Cu6TiGeSe8 (space group I-4m2), Te incorporated on the Se sublattice (next to 3 Cu and 1 Ti), 1 of 16 replaced by PBEsol -> DOS within ~0.4 eV of EF 0.495 states/eV per atom
AlWNb6 (space group Pm-3), Ga incorporated on the Al sublattice, 1 of 4 replaced by HSE06 -> ΔE_sub -0.12 eV
AlCuNi (010) surface (space group Cmcm), slab thickness = 11.7 Å by r2SCAN -> surface energy 2.12 J m-2
Y8As3PS4 (space group R-3m) by r2SCAN -> DOS within ~0.4 eV of EF 0.313 states/eV per atom
SrMoO4 (space group P21/c), (001) surface, 10.5 Å film by r2SCAN -> surface energy 0.39 J m-2
Ga4InP5 (100) surface (space group I-4m2), slab thickness = 5.9 Å by r2SCAN -> CBM depth below vacuum 4.90 eV
RbO8 (space group P4/mmm), neutral Rb self-interstitial, Rb-rich limit, 36-atom supercell by r2SCAN+D3(BJ) -> defect formation energy -2.03 eV
Sn2Ca2AsP (space group P4mm) by PET-OMAD-S (machine-learned potential) -> volume 25.7 A^3/atom
GaAuMg2Se4 (100) surface (space group I-42m), slab thickness = 5.9 Å by PET-OMat-S (machine-learned potential) -> surface energy 0.43 J m-2
Sr4SbTe3 (space group Pm-3m), Pb incorporated on the Sb sublattice, 1 of 4 replaced by BEEF-vdW -> ΔE_sub 1.04 eV
TiLiNO (space group Pmmn), neutral Li vacancy, periodic cell with 32 atoms by r2SCAN -> computed widest band gap in the vicinity of the Fermi level 1.547 eV, computed electronic gap between occupied and empty levels 0.000 eV
CoMn3 (space group I4/mmm), neutral Mn vacancy (site 1 of 3), periodic cell with 32 atoms by PBEsol (remark: doubtful) -> mean outward displacement of first-shell atoms from the defect site -0.016 Å, largest atomic shift in the host crystal 0.046 Å
lanthanum ferrite (11-20) surface (space group R-3c), slab thickness = 5.4 Å by r2SCAN -> E_vac − EF 4.12 eV
BiInCs2I6 (10-10) surface (space group R-3), slab thickness = 5.1 Å by LDA (remark: doubtful: it includes the strain energy of another functional's geometry) -> surface energy 0.18 J m-2
AgCuSnTe3 (space group P21/m) by HISS -> computed band gap 0.00 eV
La6PSb5 (010) surface (space group C2/m), slab thickness = 20.3 Å by r2SCAN+SOC -> DOS within ~0.2 eV of EF 0.205 states/eV per atom